According to r2SCAN, LaRh2As2 (P4/nmm) has a density of 8.81 g/cm³, an energy above competing phases of -10 meV/atom, a cohesive energy of 5.18 eV/atom and a states at Fermi level of 0.52 per eV per atom.

At the r2SCAN level, K2Ta2WO9 (P4mm) shows a formation energy of -2.72 eV per atom.

At the r²SCAN+rVV10 level, CaPt(OH)6 (P-31c) shows a formation energy of -1.32 eV per atom.

According to LAK, Na5MgSiP (P-6m2) has a volume of 22.6 Å³ per atom.